Simulation summary

When substitutional nitrogen on the oxygen site next to substitutional zinc on the indium site in c-In2O3 (charge +3, spin 1/2, on the In site with 6 O at a mean 2.19 Å, about C1 symmetry, nucleus: In with 5 O at 2.07 to 2.17 Å, 3.69 Å from the atom with the most spin) is calculated with r2SCAN on HSE06 geometries (remark: the isotropic part lacks core polarization), the isotropic ¹¹⁵In hyperfine coupling a is -6.18 MHz and the axial ¹¹⁵In hyperfine coupling b (A∥ = a + 2b) is 0.43 MHz.